Computed values

## a free-standing (100) film of 2 cation layers cut from polar orthorhombic (Pca21) ZrO2, polar axis c, with 2 × (O replaced by 2 F) on each face per 26 Å² cell
r²SCAN+rVV10 results
remark: not checked against measurements; the k-mesh can miss a band edge
Eea relative to the bulk conduction-band edge (mean of both sides): 5.24 eV

## free-standing (111) slab of monoclinic (P21/c) HfO2 with 2 cation layers, 49 Å² surface cell, 4 × (one O swapped for 2 F) on each of the top and bottom faces
one-shot HSE06 on r²SCAN+rVV10 orbitals and geometries results
remark: not checked against measurements; it may have no barrier to the lower form; only metastable; the k-mesh can miss a band edge
Eea relative to the bulk conduction-band edge (mean of both sides): 5.13 eV

## freestanding (011)-oriented nonpolar Pbcn Hf0.5Zr0.5O2 thin film with a thickness of 8 cation layers, indices in the a, b, c = 4.9, 5.7, 5.2 Å setting, Hf/Zr alternating plane by plane, adsorbate-free
HSE06 on r²SCAN+rVV10 geometries results
remark: not checked against measurements; the k-mesh can miss a band edge
EEA from the bulk CB edge on the high-vacuum-level side of the film: 2.46 eV
χ (bulk CBM, lower-E_vac side): 2.18 eV